DFT results

| formula | system | method | remark | mean initial-state O 1s binding-energy shift (relative to the same atoms without the defect) [eV] |
|---|---|---|---|---|
| a-InGaZnO<sub>4</sub> | 10 non-hydroxyl O atoms (those within 4 Å of the defect) at interstitial H (charge +1; as a hydroxyl; nearest metals Zn at 2.5 Å, In at 2.6 Å, Ga at 3.0 Å, In at 3.0 Å and In at 3.2 Å) | r2SCAN | not checked against measurements; a learned potential made the glass; includes a lasting rearrangement of the glass; without the cell's charged background, about 0.2 eV higher per unit of positive charge | -0.03 |